Computed values

When the point defect V(N)⁰ in Ga₃Sr₃N₅ in C2/c, No. 15 is calculated with r2SCAN (remark: unsure), the M_tot(with vacancy) − M_tot(pristine) is 0.00 Bohr magnetons.
When a neutral N vacancy in HfZr2N2 in C2/m is calculated with r2SCAN, the M_tot(with vacancy) − M_tot(pristine) is 0.00 Bohr magnetons.